Crystal & Space group & System & Functional & Remark & Result \\
\hline
C24H14N2O2Te2 & P21/c & - & mBEEF & doubtful & hole mass (harmonic mean over directions) 4.939 m_e \\
TaPt$_3$ & Pmmn, No. 59 & - & r²SCAN & - & formation energy -0.76 eV/atom \\
MgPb$_4$S$_5$ & R$\bar{3}$m, No. 166 & -1.5% uniaxial strain along [11-20] & HSE06 & - & calculated band gap 0.64 eV \\
SrLaRu$_2$Ge$_2$ & P4mm, No. 99 & +6.75% shear strain between [100] and [001] & r²SCAN & - & density of states within about 0.2 eV of the Fermi level 0.679 states/eV per atom; energy relative to the unstrained cell 7.886 meV/atom; shear stress 1.608 GPa \\